DFT results

## CaMgSi$_2$O$_6$ (amorphous), one N2 molecule, at one cell's lowest site, centred 2.09 Å from the nearest atom of the undisturbed glass, closest contact N to O 2.60 Å
PBE0-D3(BJ) on r2SCAN+rVV10 geometries results
remark: not checked against measurements; a learned potential made the glass; bonds of the glass change
E$_{sol}$ (vs. free gas, < 0 if bound): 0.63 eV

## Si2 W1 (space group I4/mmm), Bi substituting for Si
optB86b-vdW on r2SCAN geometries results
remark: not checked against measurements; may not be converged with the cell's size
dissolution energy of Bi with elemental bulk Bi and Si as reference states: 4.34 eV